DFT results

Formula  Symmetry  Method  Result
LaYRhGe  Amm2  r2SCAN  ΔE$_f$ -0.91 eV per atom
CsAuF$_5$  C2/m  r2SCAN  ΔE$_f$ -1.78 eV per atom
PtPd$_2$Cu  P4/mmm  r2SCAN  product of resistivity and electron mean free path in the ab plane 6.509 10⁻¹⁶ Ω m²; ρ$_{0λ}$ along c 5.698 10⁻¹⁶ Ω m²
ScIn$_2$YN$_4$  C2/m  HSE06  calculated energy band gap 2.93 eV